First-principles data

crystal	space group	system	functional	net magnetic moment μ [μB per atom]
Mn2TiS4	C2/m	(010) facet, t_film = 8.2 Å	BEEF-vdW	1.04
CuAlF6	R-3	(11-20) facet, t_film = 7.3 Å	r2SCAN	0.08